First-principles data

Crystal	Space group	Case	Method	Remark	Energy difference ΔE with respect to the Pmm2 phase [meV per atom]
CsCl-type CoFe	-	-	MACE-MPA-0 (machine-learned potential)	-	-55.78
tantalum oxide (Ta₂O₅)	I4/mmm	-	MACE-MPA-0+D3(BJ) (machine-learned potential)	doubtful	151.5
barium tin titanium oxide (Ba₂SnTiO₆)	Fm3̄m	-	MACE-MPA-0 (machine-learned potential)	-	-8.05
Sr2ZrTiO6	P4mm	-	DFT-PBE	-	5.75
titanium niobium nitride (TiNbN₂)	I4₁/amd	-	DFT (LDA)	doubtful: it includes the strain energy of another functional's geometry	-121.1
intermetallic FeCo₃	Pm3̄m	-	DFT-PBEsol	doubtful: it includes the strain energy of another functional's geometry	-27.24
lead zirconium titanium oxide (Pb₂ZrTiO₆)	P4mm	-	DFT-PBE	-	-7.55
intermetallic MoRe₃	P6̄m2	-	revPBE	doubtful: it includes the strain energy of another functional's geometry	-6.35
BaSrZr2O6	P4/mmm	-	SCAN	doubtful: it includes the strain energy of another functional's geometry	-0.30
barium zirconium titanium oxide (Ba₂ZrTiO₆)	Pmm2	Pm before optimization	DFT (r2SCAN)	doubtful: it includes the strain energy of another functional's geometry	-0.03
lead hafnium titanium oxide (Pb₂HfTiO₆)	P4mm	-	DFT (r2SCAN)	doubtful: it includes the strain energy of another functional's geometry	-5.62
strontium tin lead oxide (Sr₂SnPbO₆)	P4mm	-	DFT-PBEsol	-	-0.54